{"formula": "cubic BAs", "sg": "F-43m", "xc": "HSE06's gap, shifted by Allen-Heine-Cardona theory (r2SCAN) and a learned potential's expansion (of a structure that only it relaxed)", "renormalized bandgap at 300 K with phonons from r²SCAN [eV]": 1.71}